Simulation summary

compound & case & functional & remark & result \\
\hline
In-Ga-O in the amorphous phase (In:Ga at. ratio 2:1) & Ga atom (bonded to 5 O at 1.89 to 1.98 Å), defect-free, quenched sample 8 & LAK on r2SCAN geometries & such values missed their lab check; a learned potential made the glass & ⁷¹Ga NMR quadrupolar coupling parameter C_Q -10.7 MHz \\
amorphous mixed oxide of indium, gallium and zinc in the atomic proportions 3:1:1 & Ga atom (bonded to 4 O; 3.57 Å from the defect) at an O vacancy holding one H (charge -1; as H on metal; the missing O was bonded to 2 In and 2 Zn; nearest metals Zn at 1.7 Å, Zn at 1.9 Å, In at 2.4 Å, Zn at 2.5 Å and Ga at 3.2 Å) & r2SCAN meta-GGA & such values missed their lab check; a learned potential made the glass; it may ionize in a larger cell; metals trap two of the electrons, and in HSE06 such forms are almost never as stable as charge +1; includes a lasting rearrangement of the glass & ⁷¹Ga NMR quadrupolar coupling parameter C_Q -11.7 MHz; EFG asymmetry parameter η 0.67 \\